Cd<sub>3</sub>HgSe<sub>4</sub> in Pmm2
functional: Stillinger-Weber (force field)
Hill shear modulus: 27.74 GPa
VRH-averaged elastic modulus E: 70.88 GPa
isotropic Poisson ratio (VRH): 0.277
speed of sound (longitudinal, polycrystalline): 3.758 km/s
v<sub>t</sub> (polycrystal): 2.086 km/s
elastic-constant Debye temperature T<sub>D</sub>: 228.4 K